Formula & Symmetry & Theory & Remark & Electron effective mass [electron masses] \\
\hline
Bi3SbTe6 & Pm, No. 6 & DFT (LDA) & doubtful: the gap is so narrow that the bands may be inverted & 0.09 \\
Mg5CdSe4S2 & Cm, No. 8 & DFT-PBEsol & - & 0.20 \\